Computed values

HSE06 predicts that a neutral interstitial H atom (H(i)) in BaY2O4 (barium yttrium oxide) (space group Cmcm, #63) (28-atom cell, from the pure elements) (remark: doubtful: it includes the strain energy of another functional's geometry) has an energy of formation of 2.65 eV.